Within WC, GaRuCrV (F-43m) (remark: doubtful) is found to have an average DOS within approximately ±0.2 eV of the Fermi level of 0.679 states/eV per atom, a ⟨v_F⟩ of 2.266 10⁵ m/s, a spin polarization around the Fermi energy of -88.25 % and a maximum site-projected spin moment of 2.340 μB.
Ni5Cr (P4/mmm) was studied in SevenNet-l3i5 (machine-learned potential) (remark: without LO-TO splitting), where its top zone-centre optical mode equals 285 1/cm.
B3N2P (I-4m2) was studied in PET-OMAD-S (machine-learned potential), where its polycrystalline shear modulus in the Voigt-Reuss-Hill approximation equals 233.0 GPa, its polycrystalline Young's modulus (Hill) equals 538.2 GPa, its second-order elastic constant C11 equals 517.0 GPa, its second-order elastic constant C12 equals 73.48 GPa, its second-order elastic constant C13 equals 148.4 GPa and its second-order elastic constant C33 equals 582.6 GPa.
ZnTiSc2N (P2/m) was studied in DFT (r2SCAN), where its average DOS within approximately ±0.4 eV of the Fermi level equals 0.500 states/eV per atom.
Sb replacing As in PdLaAs (P63/mmc) (1/8 substitution) was studied in hybrid DFT (HSE06) (remark: doubtful: the average over energy may be far from the value at the Fermi level itself, and can even change the other way), where its average DOS within approximately ±0.4 eV of the Fermi level equals 0.339 states/eV per atom.
The (110) surface of HfZrMoIr (F-43m) (6.9 Å film) was studied in HSEsol+SOC, where its work function φ equals 4.5 eV.
RhCo4RuMoTa (Amm2) was studied in DFT (PBEsol), where its calculated energy gap equals 0.0 eV.
Within HSE06+D3(BJ), a sheet of TaW2S3Se3 (Cm) (2 layers) is found to have a calculated energy gap of 0.0 eV.